First-principles data

r2SCAN meta-GGA gives GaCuNi₂ (P3̄m1) (remark: the magnetic order is undecided) a net magnetic moment μ of 0.09 μ_B/atom.

r2SCAN meta-GGA predicts that BiBaO₂Cl (Cmcm) has a K0 of 42 GPa.

G0W0@r2SCAN gives chalcopyrite LiGaTe2 (I-42d) (start: r²SCAN) a lowest direct r2SCAN+G0W0 bandgap of 3.04 eV and a smallest vertical gap minus band gap by single-shot GW on r2SCAN orbitals of 0.09 eV. Measurements on LiGaTe2 (I-42d) find a band gap of 2.31 eV (chalcopyrite).

r2SCAN meta-GGA gives a lambda-NdBO₃(010) slab (against: SiC) (remark: about 1.6 eV less on a face of like energy; 4f levels left out) a semilocal ionisation potential IP = E_vac − EV of 7.30 eV, a CBM depth below vacuum (semi-local functional) of 2.05 eV, a hole injection barrier from cubic SiC (non-hybrid DFT) of 1.11 eV and a limiting carrier injection barrier from cubic SiC without a hybrid functional of 1.11 eV.

HSE06 hybrid DFT predicts that CdLi₂GeO₄ (Pmn2₁) has a calculated energy band gap of 4.17 eV.

GGA-PBEsol gives CuTi₉C₆Sb₂ (C2/m) a ρ of 5.88 g/cm3, a signed distance to the hull of all other phases (positive above) of -11 meV per atom and a Fermi-level density of states of 0.40 per eV per atom.

r2SCAN meta-GGA predicts that Al₃Ru₂Ni (P3̄m1) has an atomic volume of 12.7 A^3/atom.

r2SCAN meta-GGA predicts that a Zn₂La₆O₆Te₂Se₃(001) slab (Imm2) has an E_surf of 0.70 J/m².

r2SCAN+rVV10 gives SnS (P2₁3) (spin polarization neglected) a formation energy per atom of -0.47 eV/atom. As measured, SnS (Pnma) has a formation enthalpy of -23 kcal/mol.

r2SCAN meta-GGA predicts that V4Mn5Al (P4/m) has an atomic volume of 13.4 A^3/atom.

r2SCAN meta-GGA predicts that Ir₄LaSr (R3̄m) has a ρ of 14.45 g/cm3, a signed distance to the hull of all other phases (positive above) of 19 meV per atom, an E_coh per atom of 6.26 eV/atom and a Fermi-level density of states of 1.05 per eV per atom.

r2SCAN+rVV10 predicts that a Ni₂BaGe₂(102) slab (I4/mmm) (spin polarization neglected) has a vacuum work function of 3.85 eV.

HSE06+D3 predicts that OsMg₃I₈ (P6₃mc) has a calculated direct band gap of 2.91 eV, a ρ of 5.77 g/cm3 and a signed distance to the hull of all other phases (positive above) of 80 meV per atom.

derived from HSE06, and from the study of doping limits (r2SCAN, against HSE06's band edges) gives Cs2LiGe3As (R3m) a separation of the n-type and p-type Fermi-level pinning energies of 0.93 eV.

r2SCAN+rVV10 predicts that RbKBeSiSe4 (F222) has a net magnetic moment μ of 0.00 μ_B/atom.

r2SCAN meta-GGA gives TaMnGa4Al2 (P4/nmm) a K0 of 98 GPa.

HSEsol predicts that Hg₂₆SiCS₂₆ (R3m) has a ρ of 7.68 g/cm3 and a signed distance to the hull of all other phases (positive above) of 66 meV per atom.

r2SCAN meta-GGA predicts that Ir₄Sr₇O₁₅ (R32) has an atomic volume of 14.0 A^3/atom.

HSE06 hybrid DFT gives MoZnSi₂N₄Cl₂ (Pc) a formation energy per atom of -1.09 eV/atom.

r2SCAN+rVV10 predicts that TaAu₃Te₄ (P4̄3m) has a modulus of rigidity of 18 GPa and an E of 45 GPa.

r2SCAN meta-GGA gives a Ti₂CoSe₄(100) slab (C2/m) (slab: large) a r²SCAN ΔE_ads(H) of 0.18 eV, an energy of adsorption of OH (r²SCAN meta-GGA) of -0.42 eV and a r2SCAN adsorption energy of H relative to that of OH of 0.59 eV.

HSE06 hybrid DFT gives BAs (P6̄m2) a calculated energy band gap of 1.08 eV. When BAs (zincblende, F-43m) is measured, the band gap is 1.82 eV.

r2SCAN meta-GGA predicts that Ir₂AlO₆ (P4₂/mnm) has a net magnetic moment μ of 0.00 μ_B/atom.

the study of doping limits (r2SCAN, against HSE06's band edges) gives PdMgSm₂O₆ (P2₁/c) a p-type doping limit above the VBM of 1.05 eV.

r2SCAN+rVV10 predicts that Na4(BH4)3Br (P2/c) has a modulus of rigidity of 14 GPa and an E of 36 GPa.

HSE06, as a correction to r2SCAN+rVV10 predicts that an In₂BaSiS₆(112̄0) slab (P3₁) (against: water) (remark: from the mean of two faces 0.3 eV apart) has an ionization energy I from DFT-HSE06 of 6.48 eV and an EA (HSE06) of 3.14 eV.

HSE06 hybrid DFT predicts that SnSiO4 (I41/amd) has an atomic volume of 10.5 A^3/atom.

r2SCAN meta-GGA gives NiCo (R3̄m) a formation energy per atom of 0.02 eV/atom.

r2SCAN+rVV10 predicts that K₅InC₃N₆ (P1) has a formation energy per atom of -0.50 eV/atom.

r2SCAN meta-GGA gives Ta₈Sc₇N₁₆ (R3̄m) a ρ of 9.58 g/cm3, a signed distance to the hull of all other phases (positive above) of 126 meV per atom, an E_coh per atom of 7.11 eV/atom and a Fermi-level density of states of 0.35 per eV per atom.

DD-r2SCANH with spin-orbit coupling predicts that GaPbF₇ (P2₁) has a lowest direct band-to-band transition energy minus band gap in DD-r2SCANH of 0.04 eV.

r2SCAN meta-GGA gives marcasite LiO₂ a largest atomic magnetic moment of 0.27 μB, a saturation magnetisation μ_0M_s of 0.00 T and an energy by which FM order is favored over the best competing order of -20 meV per magnetic atom.